DFT results

crystal & system & theory & remark & result \\
\hline
ligand redistribution ReF$_{6}$(g) + AlH$_{3}$(g) → ReHF$_{5}$(g) + AlH$_{2}$F(g) & - & transition-state theory with Eckart tunneling on ωB97M-V//ωB97X-D3(BJ) & not checked against measurements; overstated, as the saddle lies below the reactants; strong spin-orbit coupling is left out & log10 of the rate constant in cm³ molecule⁻¹ s⁻¹ (100 °C, high-pressure limit) -13.5; log10 of the rate constant in cm³ molecule⁻¹ s⁻¹ (200 °C, high-pressure limit) -13.5; log10 of the rate constant in cm³ molecule⁻¹ s⁻¹ (300 °C, high-pressure limit) -13.4; log10 of the rate constant in cm³ molecule⁻¹ s⁻¹ (400 °C, high-pressure limit) -13.4 \\
α-cristobalite SiO2(101) with 4.9 single silanols per nm² & O atom (in Cl3HMoO2; bonded to H, O and Mo; donating an H bond to O) of the adsorbed product of the step O-MoCl4* + H2O2 → O-MoCl3(OOH)* + HCl (earlier: MoCl5 binds at O-H and loses Cl as HCl), coverage 0.61 per nm² & r2SCAN ΔSCF on r2SCAN+rVV10 geometries & not checked against measurements; the product may have lower forms & initial-state part of the O 1s shift (relative to O bonded to H and O in gaseous H2O2) 1.95 eV \\
amorphous oxide with a metal composition of In:Ga:Zn = 1:1:2 & Ga atom (neighbours O at 1.82, 1.85 and 1.86 Å; nearest metal Ga at 3.04 Å; 1.89 Å from the defect) with the most spin in its sphere at an O vacancy with one H 2.2 Å away (charge 0; as H on metal; the missing O was bonded to 2 Ga and 1 Zn; the metals nearest to the vacant site are Ga at 1.9 Å, Zn at 2.5 Å, Ga at 2.7 Å, Zn at 3.1 Å and Zn at 3.2 Å) & DFT (r2SCAN) & a learned potential made the glass; this form is never the stable one in HSE06 & net s spin on the atom (in its PAW sphere) 0.108 electrons; net p spin on the atom (in its PAW sphere) 0.115 electrons; net d spin on the atom (in its PAW sphere) 0.004 electrons \\
a single Pt adatom on Ir(100) & - & DFT (PBEsol) & the same calculation in r2SCAN+rVV10 missed its lab check on barriers & hopping diffusion barrier in the easiest direction 1.072 eV; barrier for exchange with a surface atom 1.169 eV \\
rhombohedral molybdenum disulfide & Rh at the Mo position ($\mathrm{Rh_{Mo}}$) & r2SCAN+rVV10 with HSE06 band edges & - & zero phonon line (hole capture at charge -1) 0.75 eV; relaxation energy (hole capture at charge -1) 0.10 eV; mean phonon energy (hole capture at charge -1) 23 meV; lower bound on the Huang Rhys factor (hole capture at charge -1) 4.2; classical barrier to nonradiative capture (hole capture at charge -1) 1.09 eV; emission width at 300 K (hole capture at charge -1) 0.17 eV \\
amorphous indium-zinc oxide (2:1 In:Zn) & O atom (bonded to 3 In and 1 Zn; 2.80 Å from the defect) at an O vacancy (charge 0; the missing O was bonded to 3 In; nearest metals In at 1.7 Å, In at 2.1 Å, In at 3.4 Å, In at 3.6 Å and In at 3.8 Å) & HSE06 on r2SCAN geometries & such values missed their lab check; a learned potential made the glass; it may ionize in a larger cell; the sign means little, as η is near 1 & quadrupole coupling C_Q of ¹⁷O -2.51 MHz \\
beta-gallium oxide & vacancy-S pair ($\mathrm{Vac_{Ga}}$–$\mathrm{S_{O}}$), on the Ga site with 4 O neighbours at a mean 1.84 Å and the O site with 3 Ga neighbours at a mean 1.87 Å, net spin 1 μB at charge 0 and 0 μB at charge -1 & DFT (r2SCAN) & the same atoms are lower as another defect & mass-weighted displacement ΔQ between the charge states (0/-1) 3.12 amu^½ Å; largest displacement of an atom between the charge states (0/-1) 0.25 Å \\
elementary step HfNBr$_{3}$* → HfNBr$_{2}$* + Br* at the Hf/N-terminated (100) surface of HfN & - & harmonic transition-state theory on r2SCAN+rVV10//rev-vdW-DF2 & the same calculation in rev-vdW-DF2 missed its lab check on barriers & log10 of the forward rate constant in s⁻¹ (200 °C) 7.0; log10 of the forward rate constant in s⁻¹ (300 °C) 8.0; log10 of the forward rate constant in s⁻¹ (400 °C) 8.7; log10 of the backward rate constant in s⁻¹ (300 °C, per site at unit coverages) 10.2 \\
O vacancy near the amorphous ZrO$_{2}$/amorphous Al$_{2}$O$_{3}$ interface & 0.1 Å into the amorphous Al2O3 from interface 1, at a site bonded to 2 Al + 1 Zr & DFT (r2SCAN) & one site in one model; shallow levels aren't counted; includes a wider rearrangement of the stack; a lower structure may be missing & stable charge with the Fermi level at the VBM of amorphous ZrO2 2 e; stable charge with the Fermi level at the CBM of amorphous ZrO2 0.00 e \\
low-density amorphous InGaZnO$_{4}$ (4.75 g/cm³) & O atom (neighbours Zn at 1.82 Å (which has 3 O), In at 2.10 Å (5 O), In at 2.23 Å (5 O); 3.91 Å from the defect) at an O vacancy (charge 0; the missing O was bonded to 3 In and 1 Ga; nearest metals In at 2.0 Å, Ga at 2.0 Å, In at 2.2 Å, In at 2.5 Å and Zn at 3.5 Å), 1 eV broadening, energy scale calibrated to ZnO's measured peak & LAK with a full core hole on r2SCAN geometries & not checked against measurements; a learned potential made the glass & peak cross-section of the O K-edge absorption (1st of 5 peaks) 0.73 Mb; peak cross-section of the O K-edge absorption (2nd of 5 peaks) 0.65 Mb; peak cross-section of the O K-edge absorption (3rd of 5 peaks) 0.60 Mb; peak cross-section of the O K-edge absorption (4th of 5 peaks) 0.43 Mb; peak cross-section of the O K-edge absorption (5th of 5 peaks) 0.47 Mb \\
additional C atom in a-Ti$_{35}$Al$_{15}$N$_{50}$ & in one cell, at the highest saddle of the easiest endless path, with nearby atoms N 1.81, Ti 2.00, Ti 2.02, Ti 2.06, Ti 2.19, Ti 2.24 Å away & DFT (r2SCAN) & a learned potential made the glass & Bader charge of C -1.24 e; rough partial volume of C 5.1 Å³; change in the cell's magnetic moment on adding C -1.34 μB; largest displacement of a host atom (one of N) 1.40 Å \\
interstitial Sb in amorphous Ti$_{47}$N$_{33}$O$_{20}$ & relaxed from the largest voids, mean over sites & DFT (r2SCAN) & not checked against measurements; a learned potential made the glass; the glass settled further at some sites & solution energy (against bulk Sb) 0.56 eV \\